| Compound | Symmetry | Theory | Frequency of the softest polar mode [cm^-1] |
|---|---|---|---|
| double perovskite LiLa2RuO6 | - | derived from displacements and Berry phases for the dielectric response (r2SCAN) | 75 |
| ScCrTeO6 | P321 | derived from displacements and Berry phases for the dielectric response (r2SCAN) | 129 |
| Zn2Fe3CrO8 (zinc iron chromium oxide) | R-3m | derived from displacements and Berry phases for the dielectric response (r2SCAN+U) | 177 |
| Ba2CuO3 (barium copper oxide) | Immm | derived from displacements and Berry phases for the dielectric response (r2SCAN+rVV10) | 142 |